amorphous SiO2 with 4.1 × 10¹⁴ F atoms/cm², etch step (*O)2SiF2 + CHF3(g) → (*O)SiF3 + *OCHF2 (CHF3 breaking the Si-O back bond), site: Si, initial bonds: F 1.56 Å, F 1.58 Å, O 1.60 Å, O 1.61 Å, bond broken: 1.61 Å, cell area: 1.45 nm²; r2SCAN+rVV10 (remark: one patch of a glass that a learned potential made; one site of one small amorphous model; the surface is metastable, as it has a lower form); bond length d_Si–F in the product for the bond formed in the reaction: 1.57 angstrom; bond length d_O–C in the product for the bond formed in the reaction: 1.38 angstrom
Si(111) with one H on each top Si atom, etch step (*Si)2SiF2 + HF(g) → (*Si)SiF3 + *SiH (HF breaking the Si-Si back bond; once the site has reacted with 1 HF), simulation cell with a 1.15 nm² cross-section parallel to the surface; r2SCAN+rVV10; bond distance of the new Si–F bond in the final state: 1.59 angstrom; bond distance of the new Si–H bond in the final state: 1.48 angstrom